Calculated properties

According to r2SCAN meta-GGA, In1 N1 Sc1 (No. 84) has a net magnetization of 0.0 μ_B/atom.

At the r2SCAN+rVV10 level, Hf1 Se2 (No. 166) (treated as non-magnetic) shows a mass per unit volume of 7.20 g/cc and an E_coh of 5.57 eV per atom. As measured, Hf1 Se2 (P-3m1) has a density of 7.46 g/cm³.

According to r2SCAN meta-GGA, Co1 Ni9 Th2 (No. 71) has a maximum local magnetic moment of 1.67 Bohr magnetons, a spontaneous magnetization of 0.27 T, an absolute value of the spin polarization at E_F of 48 % and a magnetic energy difference ΔE = E_other − E_FM (lowest-energy other order) of 88 meV per magnetic atom.

At the r2SCAN meta-GGA level, Cs1 In6 Rb2 (No. 123) shows a formation energy of -0.2 eV per atom.

According to r2SCAN+rVV10, Ga1 Mo1 Nb1 O7 (No. 147) has a cell volume per atom of 13 Å^3/atom.

According to r2SCAN meta-GGA, Sr3Ca5Mn8O24 (Pm) has a shear modulus of elasticity of 108 GPa and a Young's modulus (Y) of 273 GPa.

At the r2SCAN meta-GGA level, Ba4 Fe2 O16 Si3 Zn3 (No. 4) shows a mass per unit volume of 4.78 g/cc and an E_coh of 5.52 eV per atom.

According to PBEsol+DMFT at 600 K, paramagnetic, Pb3Ni3O11 (Pn-3) (double counting: following, bands: pbesol, kelvin: 600) has a theoretical paramagnetic-phase band gap from dynamical mean-field theory of 0.0 eV, a DMFT mass enhancement 1/Z of 1.05, a γ per formula unit (DMFT) of 11.4 mJ/(mol K²), a maximum persistent local magnetic moment along one axis in the paramagnetic state (DMFT) of 0.00 Bohr magnetons and a maximum root-mean-square z component of the instantaneous local moment in DMFT of 1.21 Bohr magnetons.

At the r2SCAN meta-GGA level, the (110) chalcopyrite AgGaS₂ surface (No. 122) shows a surface energy of 0.5 J m-2.

According to r2SCAN+rVV10, Bi1 O5 Rh1 Zn2 (No. 26) has a mass per unit volume of 7.63 g/cc, a formation energy with respect to competing phases of 36 meV/atom and an E_coh of 4.24 eV per atom.

At the r2SCAN meta-GGA level, ZrCo3Ge3 (Cmcm) shows a cell volume per atom of 14 Å^3/atom.

At the r2SCAN meta-GGA level, Be1 Fe1 Si1 (No. 129) shows a formation energy of -0.1 eV per atom.